First-principles data

- K2CaMgF6 (space group Fm-3m), on the lattice of Rb2CaMgF6: r²SCAN lowest optical phonon at the zone centre (negative if imaginary) -41.65 cm⁻¹, mean electronic relative permittivity 1.992, long-wavelength refractive index (mean over directions) 1.411, birefringence (extraordinary less ordinary index) 0.000